Simulation summary

Formula & Space group & Case & Method & Remark & Result \\
\hline
sapphire (Al$_2$O$_3$) & - & C$_{\mathrm{i}}$ defect, charge +1, spin 1/2, about C1 symmetry, nucleus: O with 1 C at 1.45 Å and 3 Al at 1.94 to 2.08 Å, 1.45 Å from the atom with the most spin & PBEsol on HSE06 geometries & this charge is never the stable one & ¹⁷O isotropic hyperfine coupling constant -4.08 MHz; b(¹⁷O) in A∥ = a + 2b -8.80 MHz; ¹⁷O NQCC -6.39 MHz; Voronoi atomic spin population ρ 0.050 electrons \\
clean Ru(0001) & - & tetrakis(dimethylamido)hafnium adsorbed on a full inhibitor layer of isopropanol (bound by iPrOH → C3H7O* + ½ H2; 3.8 per nm²), less one molecule per cell,, lateral cell area: 1.57 nm² & optB88-vdW//r²SCAN+rVV10 & not checked against measurements; it binds more strongly between the inhibitors; the inhibitors move aside, over an unknown barrier & ΔE$_{ads}$ for the molecularly adsorbed state (negative = stable) -0.46 eV \\
reactant complex of the gas-phase reaction Si(CH3)2(N(CH3)2)2 + Si(OH)(OSiH3)3 → Si(CH3)2(N(CH3)2)(OSi(OSiH3)3) + HN(CH3)2 & - & singlet; second reactant: a molecular model of a lone silanol; surface modeled: silica & ωB97X-D3(BJ) & - & separation of the hydrogen and nitrogen atoms between which the reaction forms a bond 1.71 Å; Mayer bond order for the hydrogen–nitrogen bond established in the course of the reaction 0.14 \\
Rh(C$_2$H$_4$)$_2$(acac)* on Rh(111) & - & acac: acetylacetonate & detailed balance with unit sticking on r²SCAN+rVV10//rev-vdW-DF2 & the same calculation in rev-vdW-DF2 missed its lab check on binding energies; the slab's lower magnetic state isn't used & log10 of the rate constant for desorption in s⁻¹ at 200 °C -13.2; log10 of the rate constant for desorption in s⁻¹ at 300 °C -7.4; log10 of the rate constant for desorption in s⁻¹ at 400 °C -3.3 \\
an adlayer of NH on Cu(111) & - & 0.9 nm² cell & RPBE//rev-vdW-DF2 & at best metastable in rev-vdW-DF2; lies above a mixture of thinner and denser layers in rev-vdW-DF2; may be far too high, as forms that rebuild the surface were set aside & average formation energy per adsorbate at a coverage of 12.2 nm⁻², relative to gas-phase NH$_3$ and H$_2$ 2.25 eV \\
zinc-blende InAs & F$\bar{4}$3m, no. 216 & - & DFT (r2SCAN) & the host's gap nearly or wholly closes in this functional & maximum phonon frequency 7.16 THz; orientation-averaged slow shear wave velocity 2.17 km/s; directionally averaged fast transverse sound velocity 2.51 km/s; direction-averaged v$_{LA}$ 4.23 km/s \\
gas-phase abstraction Ru(cymene)(chd) + H → Ru(cyclo[C(CH(CH2)(CH3))CHCHC(CH3)CHCH])(chd) + H2 & - & chd: 1,3-cyclohexadiene, cymene: p-cymene & PBE0-D3(BJ)//ωB97X-D3(BJ) & the same calculation in ωB97M-V missed its lab check on activation energies & enthalpy barrier at 298 K with respect to the free reactants on the doublet potential energy surface 26.2 kJ mol⁻¹ \\
HI on a distorted clean cubic TaN(100) surface & - & coverage 0.65 per nm², reacted: split into I (on Ta) and H (on Ta), 1 I-H bond opened & RPBE & the same calculation in r2SCAN+rVV10 missed its lab check; the thin slab distorts; the surface is metastable, as it has a lower form; other products may be lower & reaction energy for chemisorption from the gas, with reaction at the surface (negative = exothermic) -2.14 eV \\
In-Ga-Zn oxide (amorphous, 2:2:1 metal atomic ratio) & - & O atom (bonded to 1 In and 2 Ga at 1.85 to 2.11 Å) (the higher in coupling of 2 such), defect-free, melt-quenched sample 5 & DFT (r2SCAN) & such values missed their lab check; a learned potential made the glass & ¹⁷O quadrupole coupling C_Q (eQV_zz/h) 6.09 MHz; asymmetry parameter η of the electric field gradient tensor 0.17 \\
BCl$_3$ on m-HfO$_2$($\bar{1}$11) bearing 2.3 singly coordinated OH, 2.3 bridging OH and 2.3 molecular H$_2$O per nm² & - & non-dissociative adsorption, θ = 0.76 nm⁻² & ωB97M-V//r²SCAN+rVV10 & not checked against measurements; partly dissociated, with a bond stretched by over 18%; a bond of the surface opens & energy of adsorption, negative when adsorption is favorable -2.18 eV \\
N on Se's site in free-standing monolayer 1T-SnSe2 & - & - & rev-vdW-DF2 & - & stable charge state at midgap Fermi level 1 e \\
the aqueous cleavage of the Si-Cl bond of Si(OH)3-Cl by HF2⁻ & - & 3 further explicit waters, etchant at 1 mol/L, associative path & ωB97M-V/SMD//B3LYP-D4 & this method missed its lab check & largest free energy barrier at 25 °C measured from the reactants or any preceding minimum 25.4 kJ mol⁻¹; log10 of the per-bond transition state theory rate in s⁻¹ at 25 °C in 1 M etchant 8.3; log_10 of the per-bond second-order Eyring rate constant (M⁻¹ s⁻¹) at 25 °C in the dilute limit 8.3 \\
pair of neutral P and Zr atoms in vacuum & - & lowest-lying electronic state obtained & scalar-relativistic r²SCAN & - & energy difference ΔE between the second-lowest and lowest electronic configurations found at a separation of 1.8 Å 0.59 eV; energy difference ΔE between the second-lowest and lowest electronic configurations found at a separation of 2 Å 0.51 eV \\
bare wurtzite ZnO(10-10) & - & ordered monolayer of the thiol C4H10S (R-SH → RS* + H*, R = butyl, H* on a surface anion) & optB88-vdW on rev-vdW-DF2 geometries & not checked against measurements; a small difference, which magnifies errors & differential reaction energy per molecule from 2.98 to 3.98 molecules/nm² (negative = favorable) -2.1 eV; differential reaction energy per molecule from 3.98 to 4.47 molecules/nm² (negative = favorable) -1.4 eV \\
bixbyite Y$_2$O$_3$ & - & F$_{\mathrm{O}}$ defect & hybrid DFT (HSE06) & a lower state may be missing; a charge may not be stable; the carriers may be the host's own; a further charge may be stable; this method missed its lab check & lowest stable defect charge state -1 e \\
SiH$_3$OC(CH$_3$)(CHC(CH$_3$)(O)) adsorbed on Si-terminated CoSi$_2$(111) & - & - & detailed balance with unit sticking on rev-vdW-DF2 & this method missed its lab check on binding energies; a lower, chelated state may have been missed & log10 of the rate constant for desorption in s⁻¹ at 200 °C 7.2; log10 of the rate constant for desorption in s⁻¹ at 300 °C 9.2; log10 of the rate constant for desorption in s⁻¹ at 400 °C 10.6 \\
hexagonal molybdenum phosphide (MoP) & P$\bar{6}$m2, no. 187 & vacancy-mediated migration of Al, substitutional on the Mo site, paired with a Mo vacancy, chemical potentials limited by the elemental phases or spontaneous vacancy formation, competing compounds neglected & RPBE on r²SCAN geometries & the same calculation in r2SCAN missed its lab check; a structure wasn't relaxed in its final electronic state; a saddle isn't fully relaxed; diffusion in real samples may be far faster & diffusion activation energy at the equilibrium vacancy concentration under Mo-rich conditions 5.56 eV; diffusion activation energy at the equilibrium vacancy concentration under P-rich conditions 4.30 eV \\
GeSi3 & P-4m2 & Au on Ge's site, an ordered alloy & hybrid DFT (HSE06) & spin-orbit coupling matters here, and is left out; less sure for a partly filled d or f shell; this method missed its lab check & charge-state transition level (+/0) referenced to the VBM 0.28 eV; charge-state transition level (+/0) under the CBM 0.65 eV; charge-state transition level (0/−) referenced to the VBM 0.55 eV; charge-state transition level (0/−) under the CBM 0.38 eV \\
amorphous In-Ga-Zn oxide (In:Ga:Zn = 10:1:1) & - & O atom (bonded to 2 In and 1 Zn; 3.03 Å from the defect) at an O vacancy holding two H (charge +2; as one H on metal and a hydroxyl; the missing O was bonded to 2 In, 1 Ga and 1 Zn; nearest metals In at 2.1 Å, Zn at 2.2 Å, In at 2.2 Å, Ga at 2.4 Å and Ga at 3.7 Å) & LAK on r²SCAN geometries & such values missed their lab check; a learned potential made the glass & ¹⁷O quadrupole coupling C_Q (eQV_zz/h) 4.24 MHz \\
pair of neutral Ar and Ga atoms in vacuum & - & lowest-lying electronic state obtained & scalar-relativistic r²SCAN & - & highest occupied molecular orbital energy at a separation of 0.5 Å -2.44 eV; highest occupied molecular orbital energy at a separation of 0.6 Å -3.06 eV; highest occupied molecular orbital energy at a separation of 0.7 Å -2.52 eV; highest occupied molecular orbital energy at a separation of 0.8 Å -2.43 eV; highest occupied molecular orbital energy at a separation of 0.9 Å -2.43 eV; highest occupied molecular orbital energy at a separation of 1 Å -2.45 eV \\
monoclinic (P21/c) HfO2 with La on 12.5% of the cation sites and W on 6.25% of the cation sites & - & stress-free, one quasi-random Hf26La4W2O64 cell & DFT (r2SCAN) & the monoclinic phase is strongly distorted & mean static dielectric constant at fixed strain 25.3; smallest eigenvalue of the static ε$_r$ tensor at zero strain change 18.1; intermediate principal static dielectric constant (strain-clamped) 27.7; largest principal static ε$_r$ at constant strain 30.2 \\
cubic gallium phosphide (GaP) & F$\bar{4}$3m, no. 216 & Ge replacing P at a full screw dislocation, Burgers vector 1/2⟨110⟩, line along ⟨110⟩, core structure: glide set, reconstructed with a double period, one defect per 15.4 Å of line & DFT (r2SCAN) & not checked against measurements & charge transition level ε(+1/-1) at the dislocation core, relative to the bulk VBM 0.42 eV; charge transition level ε(0/-1) in the bulk, relative to the VBM 0.12 eV \\
methylated amorphous SiO$_2$ with 2.8 Si-CH$_3$/nm² and 1.4 OH/nm² (model of SiOCH) & - & RuO4 adsorbed on a full inhibitor layer of butyl(dimethylamino)dimethylsilane (bound by SiMe2(nBu)(NMe2) + H* → SiC6H15* + C2H7N; 0.7 per nm²), lateral cell area: 1.45 nm² & transition-state theory on optB88-vdW//r²SCAN+rVV10 & not checked against measurements; one patch of a glass that a learned potential made; the slab may have a lower form; with estimated vibrations & Arrhenius parameter E$_a$ of molecular desorption at 250 °C 0.44 eV; log10 of the rate coefficient for molecular desorption in s⁻¹ at 150 °C 10.1; log10 of the rate coefficient for molecular desorption in s⁻¹ at 250 °C 11.2; log10 of the rate coefficient for molecular desorption in s⁻¹ at 350 °C 11.8 \\
gas-phase reaction PtMe2(PMe3)2 → PtMe2(PMe3) + PMe3 & - & - & a collision-limit estimate on r²SCAN-D4//PBE0-D3(BJ) & not checked against measurements & log10 of an upper bound on the high-pressure rate constant in s⁻¹ at 200 °C -0.3; log10 of an upper bound on the high-pressure rate constant in s⁻¹ at 300 °C 3.2; log10 of an upper bound on the high-pressure rate constant in s⁻¹ at 400 °C 5.7 \\
In-Ga-Zn oxide (amorphous, 5:1:6 metal atomic ratio) & - & O atom (bonded to 3 In and 1 Zn; 3.94 Å from the defect) at an O vacancy (charge +2; the missing O was bonded to 4 In; nearest metals In at 1.8 Å, In at 2.2 Å, In at 2.2 Å, In at 2.8 Å and In at 3.6 Å) & DFT (r2SCAN) & such values missed their lab check; a learned potential made the glass; includes a lasting rearrangement of the glass; the sign means little, as η is near 1 & ¹⁷O quadrupole coupling C_Q (eQV_zz/h) 1.03 MHz; asymmetry parameter η of the electric field gradient tensor 0.97 \\
amorphous In-Ga mixed oxide with a molar In-to-Ga ratio of 1:1 & - & O atom (of a hydroxyl; neighbours In at 2.17 Å (which has 5 O), In at 2.34 Å (6 O), In at 2.59 Å (7 O); H at 0.980 Å; 0.98 Å from the defect) at interstitial H (charge +1; as a hydroxyl; nearest metals In at 2.7 Å, In at 2.7 Å, In at 2.9 Å, Ga at 2.9 Å and In at 3.0 Å), 1 eV smearing, energy calibration from the experimental ZnO peak position & LAK with a full core hole on r²SCAN geometries & not checked against measurements; a learned potential made the glass & cross section at the 1st of 2 maxima in the O K-edge NEXAFS spectrum 1.41 Mb; oxygen K-edge photoabsorption cross section at peak 2 of 2 1.10 Mb \\
In- and Nb-codoped o-ZrO$_2$ (Pca2₁), In at 6.25% and Nb at 6.25% of the cation sublattice & - & stress-free, one Zr$_{28}$In$_2$Nb$_2$O$_{64}$ SQS, monodomain, 1 = long axis, 3 = polarization direction with fluorite as the nonpolar reference & DFT (r2SCAN) & not checked against measurements & elastic tensor component C$_{11}$ 320 GPa; elastic tensor component C$_{22}$ 376 GPa; elastic tensor component C$_{33}$ 370 GPa; elastic tensor component C$_{23}$ 124 GPa; elastic tensor component C$_{13}$ 90 GPa; elastic tensor component C$_{12}$ 123 GPa \\
cubic Pd & Fm$\bar{3}$m, no. 225 & N$_{\mathrm{i}}$ diffusion & r²SCAN+rVV10 + harmonic transition-state theory on rescaled r²SCAN geometries and vibrations & the same calculation in r2SCAN missed its lab check on diffusivities; run without spin, though r2SCAN would give the crystal moments & common logarithm of the diffusion constant in m² s⁻¹ at 100 °C -19.9; common logarithm of the diffusion constant in m² s⁻¹ at 400 °C -13.9; common logarithm of the diffusion constant in m² s⁻¹ at 800 °C -11.2; Arrhenius activation energy E$_a$ of diffusion at 400 °C 0.98 eV; log10 D$_0$ (D$_0$ in m²/s, T = 400 °C) -6.6 \\
elementary step Mo(cyclo[CCHCHCHCH])(CH$_2$CHCH$_2$)(CO)$_2$(ads) → Mo(CH$_2$CHCH$_2$)(CO)$_2$(ads) + cyclo[CCHCHCHCH](ads) on the Mo(111) surface & - & - & rev-vdW-DF2 & this method missed its lab check; the saddle has no imaginary mode on a rigid slab; the barrier may be far too high, as the path may not begin at the reactant's lowest pose & energy barrier for the surface reaction from the adsorbed initial state 0.36 eV \\
scission of CH$_3$O* into HCHO* and H* on Si-terminated MnP-type RhSi(011) (cell axes ordered b < a < c) & - & - & optB88-vdW//rev-vdW-DF2 & not checked against measurements & reaction energy at infinite separation of the adsorbed species 0.64 eV \\
2H-WS$_2$ & P6$_3$/mmc, no. 194 & Ta$_{\mathrm{W}}$ defect, 2H polytype, at the measured lattice, charge -1, atom: S with 2 W at 2.41 Å and 1 Ta at 2.44 Å, 2.4 Å from the defect & PBEsol ΔSCF on r²SCAN geometries & such values missed their lab check, which had only other elements & S 2p core-electron binding energy shift (ΔCEBE) relative to the pristine lattice -0.70 eV \\
single adatom of Ru on Ta(110) with one quarter of its top-layer sites taken by W & - & - & r²SCAN+rVV10 & not checked against measurements; the added element's arrangement is assumed & E$_d$ (hopping, easiest direction) 1.038 eV \\